{"formula": "substrate-free HfO2 film with a thickness of 6 cation layers, cut parallel to the (001) plane of the polar Pca21 crystal", "case": "polar axis: c, biaxial strain: +1.5%, adsorbates: none, face labels: by as-cut polarization", "xc": "LDA on r²SCAN+rVV10 geometries", "remark": "not checked against measurements", "energy of the equally strained crystal that it was cut from relative to the bulk monoclinic (P21/c) phase without strain [meV per cation]": 92.3}
{"formula": "substrate-free Hf0.5Zr0.5O2 film 6 cation layers thick, cut parallel to the (110) plane of the tetragonal P42/nmc crystal", "case": "indexed on a 3.6 × 3.6 × 5.2 Å cell, Hf and Zr in alternate planes, at +1.5% biaxial strain, bare, held to its symmetry", "xc": "HSE06 on r²SCAN+rVV10 geometries", "remark": "not checked against measurements", "energy of the equally strained crystal that it was cut from relative to the bulk monoclinic (P21/c) phase without strain [meV per cation]": 145.0}
{"formula": "a free-standing (111) film of 5 cation layers cut from polar orthorhombic (Pca21) ZrO2", "case": "polar axis c, at +3% biaxial strain, bare", "xc": "r²SCAN+rVV10", "remark": "not checked against measurements", "energy of the equally strained crystal that it was cut from relative to the bulk monoclinic (P21/c) phase without strain [meV per cation]": 94.4, "vacuum level at the polarization's positive face minus that at its negative face [eV]": -0.38}